PET-MAD-S 1.6 (machine-learned potential) predicts that ordered Sn0.3Ge0.4Si0.3 (Cm, #8) has an elastic Debye temperature of 292.7 K.
GGA-PBE gives InGaPAs (P-4m2) (-3.6% biaxial strain in the (110) plane, other dimensions held) a lowest optical phonon at the zone centre (negative if imaginary) of 45.58 cm⁻¹.
GGA-PBE gives LiInTe2 (R3m) a bulk modulus of 21 GPa.
GGA-PBE gives GeSiN2O (P21) a shortest distance from Si to its first shell of neighbours of 1.640 Å and a longest distance from Si to its first shell of neighbours of 1.747 Å.
GGA-PBE gives RuNi3Si4 (Pm, #6) (-0.5% (001) biaxial strain) a density of states within about 0.2 eV of the Fermi level of 0.227 states/eV per atom, an energy relative to the unstrained cell of 0.604 meV/atom and a mean in-plane stress, positive in tension of -1.565 GPa.
LDA gives Na3OI (Pm-3m) (-1.2% biaxial strain in the (001) plane) a volume of 19.0 Å³ per atom.
vdW-DF2 gives RuCoSi4 (P4/mmm, #123) a density of states within about 0.2 eV of the Fermi level of 0.424 states/eV per atom.
r²SCAN predicts that ordered HgSe0.5Te0.5 (P-4m2, #115) has an energy of formation of -0.21 eV per atom.